Hf3Zr4TiN8 in Cm, neutral Hf vacancy (site 3 of 3), 48-atom cell, from the pure elements
functional: GGA-PBEsol
defect formation energy: 2.82 eV

Ni6MgAs4 in P-6m2, no. 187
functional: r²SCAN
density of states within about 0.4 eV of the Fermi level: 0.538 states/eV per atom